r²SCAN predicts that MgZn₅Te₂Se₄ (Cm, no. 8) (remark: doubtful) has a one-third of the trace of the high-frequency dielectric tensor of 6.444 and a long-wavelength refractive index n∞ averaged over polarisation directions of 2.539.
PBEsol predicts that LiAgGa₂Te₄ (I4̄, no. 82) (remark: doubtful) has a one-third of the trace of the high-frequency dielectric tensor of 9.562 and a long-wavelength refractive index n∞ averaged over polarisation directions of 3.092.
PBEsol predicts that MgCd₃S₃Se (Cm, no. 8) (remark: doubtful) has a one-third of the trace of the high-frequency dielectric tensor of 5.864 and a long-wavelength refractive index n∞ averaged over polarisation directions of 2.422.
AK13 predicts that CsYTe₂ (P6₃/mmc, no. 194) has a one-third of the trace of the high-frequency dielectric tensor of 5.109 and a long-wavelength refractive index n∞ averaged over polarisation directions of 2.260.
r²SCAN+D3(BJ)-ATM gives CsNaLiF₃ (I4mm, no. 107) a one-third of the trace of the high-frequency dielectric tensor of 2.181, a long-wavelength refractive index n∞ averaged over polarisation directions of 1.477 and a birefringence (ne − no) of 0.000.
PBEsol gives Li2CaPbBr6 (R3) a one-third of the trace of the high-frequency dielectric tensor of 4.029, a long-wavelength refractive index n∞ averaged over polarisation directions of 2.007 and a birefringence (ne − no) of -0.028.
r²SCAN predicts that Cs₂SbOCl₅ (I4mm, no. 107) has a one-third of the trace of the high-frequency dielectric tensor of 2.796 and a long-wavelength refractive index n∞ averaged over polarisation directions of 1.672.
PBEsol gives Cs₂Ga₂Br₃Cl₃ (P1, no. 1) a one-third of the trace of the high-frequency dielectric tensor of 2.929 and a long-wavelength refractive index n∞ averaged over polarisation directions of 1.711.